First-principles data

Formula	Space group	System	Method	Remark	E_surf [J m⁻²]
TiNi4P2(001) surface	P42/mnm	film thickness 8.8 Å	HISS	doubtful: it includes the strain energy of another functional's geometry	2.10